DFT results

| formula | symmetry | system | theory | remark | result |
|---|---|---|---|---|---|
| strontium yttrium aluminum oxide (Sr6Y2Al4O15) | C2 | substitutional Mn on the Y site | r2SCAN with HSE06 band edges | - | unpaired-electron count n_unp at a net charge of +1 3; unpaired-electron count n_unp at a net charge of 0 4; unpaired-electron count n_unp at a net charge of -1 5 |
| ordered ZnSn0.5Si0.5N2 | Pmn21 | self-trapped electron polaron | r²SCAN | no self-trapped carrier was found | self-trapping energy 0.00 eV |